Na3SnCl7 (Cm)
functional: r²SCAN+rVV10
largest coupling of a longitudinal thickness vibration: 11.5 %
largest longitudinal piezoelectric stress coefficient: 0.24 C/m²
largest transverse coefficient e31,f of a clamped film: 0.14 C/m²
largest harvesting figure e31,f²/ε: 0.4 GPa
hydrostatic piezoelectric coefficient: 24.4 pC/N

ZnSiO3 (R3c)
functional: r²SCAN
largest coupling of a longitudinal thickness vibration: 12.2 %
largest longitudinal piezoelectric strain coefficient: 12.8 pC/N
largest longitudinal piezoelectric stress coefficient: 4.82 C/m²
largest transverse coefficient e31,f of a clamped film: 1.57 C/m²
largest longitudinal piezoelectric voltage coefficient: 27.3 mV m/N
largest harvesting figure e31,f²/ε: 12.5 GPa

SiO2 (Ama2)
functional: r²SCAN
largest coupling of a longitudinal thickness vibration: 0.8 %
largest longitudinal piezoelectric strain coefficient: 2.4 pC/N
largest longitudinal piezoelectric stress coefficient: 0.13 C/m²
largest transverse coefficient e31,f of a clamped film: 0.11 C/m²
largest longitudinal piezoelectric voltage coefficient: 71.0 mV m/N
largest harvesting figure e31,f²/ε: 0.4 GPa

LiYMgMoN4 (Pc)
functional: r²SCAN
largest coupling of a longitudinal thickness vibration: 32.9 %
largest longitudinal piezoelectric strain coefficient: 185.0 pC/N
largest longitudinal piezoelectric stress coefficient: 2.26 C/m²
largest transverse coefficient e31,f of a clamped film: 3.85 C/m²
largest longitudinal piezoelectric voltage coefficient: 311.7 mV m/N
largest harvesting figure e31,f²/ε: 54.8 GPa

CuAl4O8H3 (R-3m)
functional: a symmetry test for piezoelectricity
largest coupling of a longitudinal thickness vibration: 0.0 %
largest longitudinal piezoelectric strain coefficient: 0.0 pC/N
size of the longitudinal piezoelectric coefficient d along c: 0.0 pC/N
largest longitudinal piezoelectric stress coefficient: 0.00 C/m²
largest transverse coefficient e31,f of a clamped film: 0.00 C/m²
largest longitudinal piezoelectric voltage coefficient: 0.0 mV m/N

KMgPO4 (P2_1)
functional: r²SCAN
largest coupling of a longitudinal thickness vibration: 3.1 %
largest longitudinal piezoelectric strain coefficient: 10.9 pC/N
largest longitudinal piezoelectric stress coefficient: 0.49 C/m²
largest transverse coefficient e31,f of a clamped film: 0.62 C/m²
largest longitudinal piezoelectric voltage coefficient: 151.9 mV m/N
largest harvesting figure e31,f²/ε: 5.9 GPa

LiGa2TaN4 (Pc)
functional: r²SCAN
largest coupling of a longitudinal thickness vibration: 3.3 %
largest longitudinal piezoelectric strain coefficient: 5.8 pC/N
largest longitudinal piezoelectric stress coefficient: 0.88 C/m²
largest transverse coefficient e31,f of a clamped film: 0.66 C/m²
largest longitudinal piezoelectric voltage coefficient: 52.7 mV m/N
largest harvesting figure e31,f²/ε: 4.1 GPa

NaLi2PO4 (Pmn21)
functional: r²SCAN
largest coupling of a longitudinal thickness vibration: 5.5 %
largest longitudinal piezoelectric strain coefficient: 7.2 pC/N
largest longitudinal piezoelectric stress coefficient: 0.63 C/m²
largest transverse coefficient e31,f of a clamped film: 0.67 C/m²
largest longitudinal piezoelectric voltage coefficient: 122.9 mV m/N
largest harvesting figure e31,f²/ε: 8.1 GPa

Mg3TaON3 (R3m)
functional: r²SCAN
largest coupling of a longitudinal thickness vibration: 32.5 %
largest longitudinal piezoelectric strain coefficient: 49.6 pC/N
largest longitudinal piezoelectric stress coefficient: 6.45 C/m²
largest transverse coefficient e31,f of a clamped film: 7.76 C/m²
largest longitudinal piezoelectric voltage coefficient: 70.1 mV m/N
largest harvesting figure e31,f²/ε: 82.7 GPa

Al4Si3N8 (P3m1)
functional: r²SCAN
largest coupling of a longitudinal thickness vibration: 4.1 %
largest longitudinal piezoelectric strain coefficient: 3.4 pC/N
largest longitudinal piezoelectric stress coefficient: 1.07 C/m²
largest transverse coefficient e31,f of a clamped film: 0.65 C/m²
largest longitudinal piezoelectric voltage coefficient: 43.7 mV m/N
largest harvesting figure e31,f²/ε: 5.5 GPa

Na2CaMg3Al2S8 (P1)
functional: r²SCAN
largest coupling of a longitudinal thickness vibration: 15.6 %
largest longitudinal piezoelectric strain coefficient: 33.6 pC/N
largest longitudinal piezoelectric stress coefficient: 0.79 C/m²
largest transverse coefficient e31,f of a clamped film: 0.96 C/m²
largest longitudinal piezoelectric voltage coefficient: 346.2 mV m/N
largest harvesting figure e31,f²/ε: 12.6 GPa

LiAl4O5(OH)3 (R3m)
functional: r²SCAN
largest coupling of a longitudinal thickness vibration: 35.3 %
largest longitudinal piezoelectric strain coefficient: 20.9 pC/N
largest longitudinal piezoelectric stress coefficient: 5.79 C/m²
largest transverse coefficient e31,f of a clamped film: 1.24 C/m²
largest longitudinal piezoelectric voltage coefficient: 59.2 mV m/N
largest harvesting figure e31,f²/ε: 8.0 GPa

K2NaSbSe2S2 (Fmm2)
functional: r²SCAN+rVV10
largest coupling of a longitudinal thickness vibration: 17.4 %
largest longitudinal piezoelectric stress coefficient: 0.63 C/m²
largest transverse coefficient e31,f of a clamped film: 1.17 C/m²
largest longitudinal piezoelectric voltage coefficient: 578.5 mV m/N
hydrostatic piezoelectric coefficient: 4.5 pC/N
least principal strain coefficient in a field along the polar axis: -25.0 pC/N

CaMgZn2O4 (Cmc2_1)
functional: r²SCAN
largest coupling of a longitudinal thickness vibration: 16.7 %
largest longitudinal piezoelectric strain coefficient: 25.5 pC/N
largest longitudinal piezoelectric stress coefficient: 1.47 C/m²
largest transverse coefficient e31,f of a clamped film: 1.57 C/m²
largest longitudinal piezoelectric voltage coefficient: 206.6 mV m/N
largest harvesting figure e31,f²/ε: 28.7 GPa

Na6BeO4 (P63mc)
functional: r²SCAN
largest coupling of a longitudinal thickness vibration: 2.7 %
largest longitudinal piezoelectric strain coefficient: 5.0 pC/N
largest longitudinal piezoelectric stress coefficient: 0.47 C/m²
largest transverse coefficient e31,f of a clamped film: 0.33 C/m²
largest longitudinal piezoelectric voltage coefficient: 77.6 mV m/N
largest harvesting figure e31,f²/ε: 1.7 GPa

Zn(NH2)F (Pna2_1)
functional: r²SCAN
largest coupling of a longitudinal thickness vibration: 23.2 %
largest longitudinal piezoelectric strain coefficient: 24.5 pC/N
largest longitudinal piezoelectric stress coefficient: 0.73 C/m²
largest transverse coefficient e31,f of a clamped film: 0.55 C/m²
largest longitudinal piezoelectric voltage coefficient: 399.2 mV m/N
largest harvesting figure e31,f²/ε: 5.5 GPa